Formula  Symmetry  Theory  Remark  Net moment [μB per atom]
AuBe  P2₁3  r2SCAN  -  0.00
Ni₄V₆O₁₅  C2/c  r2SCAN  -  0.00
HfCuGeAs  P4/nmm  r2SCAN  -  0.00
CaFeO(AsO₄)  P-1  r²SCAN+U  -  0.00
FeCo₄Ga₅  P4/mmm  r2SCAN  -  0.00
NaTlO₂  R-3m  r2SCAN  -  0.00
Zn5Se4S  R3m  HSE06+D3  -  0.00
Cs₂LiBiF₆  Fm-3m  r2SCAN  -  0.00
CrZrSe₄  P3m1  r²SCAN+rVV10  the magnetic order is undecided  0.00
high-temperature monoclinic bismuth phosphate  -  r2SCAN  -  0.00
Ba3NiO4  R-3  r²SCAN+U  -  0.00
LiBeSb  P6₃mc  r2SCAN  -  0.00
Ti₅NbFe₄  P4/mmm  r2SCAN  -  0.00
protactinium dioxide (PaO₂)  Fm-3m  r2SCAN  -  0.00
rhombohedral barium titanate  R3m  r2SCAN  -  0.00
NiTeO3  Pnma  HSEsol  -  0.00
Sr2FeO4  I4/mmm  r2SCAN  the magnetic order is undecided  0.55
Cs₃NaPb₄  Cmcm  r2SCAN  -  0.00
Tl2SnCl6  Fm-3m  r²SCAN+rVV10  -  0.00
EuGe₃  P6₃/mmc  r2SCAN  -  0.00
Sr₂Sc₂O₅  C2/m  r2SCAN  -  0.00
TmMn₂O₅  Pbam  r²SCAN+U  4f moments left out  0.00
Y2NpS3  I4/mmm  r2SCAN  -  0.00
HfPdAl  Amm2  r2SCAN  the magnetic order is undecided  0.14
Tb₂Rh₉B₆  P6/mmm  r2SCAN  4f moments left out  0.00
GeMoO₄  C2/m  r²SCAN0  -  0.00
Zr₂Mo₂C₃  R-3m  r2SCAN  -  0.00
In₂CrS₄  Imma  r2SCAN  the magnetic order is undecided  0.00
ZnInSbTe  R3m  r²SCAN+rVV10  -  0.00
Y₂PtSn  P4/mmm  r²SCAN+rVV10  -  0.00
Cu2Al2Se3S  C2  r²SCAN+rVV10  -  0.00
ScMn₂Ga₅  I4/mmm  r2SCAN  -  0.00